{"formula": "MoF6 adsorbed on bare monoclinic HfO2(001)", "case": "coverage 0.95 per nm², intact", "xc": "r²SCAN+rVV10", "remark": "partly dissociated, with a bond stretched by over 18%; the surface is metastable, as it has a lower form; at best metastable, as a reacted form is lower in r2SCAN+rVV10; a bond of the surface opens", "distortion energy of the surface on adsorption [eV]": 2.40, "molecular deformation energy on adsorption [eV]": 3.62, "interaction energy of the deformed adsorbate and surface [eV]": -9.12, "ΔEc,nl on adsorption (nonlocal dispersion term) [eV]": -0.52}
{"formula": "amorphous SiO2 with 4.1 F per nm²", "case": "surface Si atom (bonded to 4 O, and to N of the adsorbate; 3.0 Å below the adsorbate-free surface's top heavy atom) beside intact adsorbed (3-aminopropyl)triethoxysilane, coverage 0.69 per nm²", "xc": "r²SCAN+rVV10", "remark": "one small patch, and a learned potential made the glass; the surface is metastable, as it has a lower form", "Si-O bond length (min) [Å]": 1.66, "maximum bond distance r_max(Si–O) [Å]": 1.71, "Si(surface)-N(adsorbate) bond distance [Å]": 2.01}